DFT results

r2SCAN+rVV10 run on PrMgSb2Te6 (R3) (remark: 4f moments left out) finished: net spin moment = 0.00 μB per atom
r²SCAN run on Ruddlesden–Popper Sr3V2O7 (I4/mmm) finished: net spin moment = 0.17 μB per atom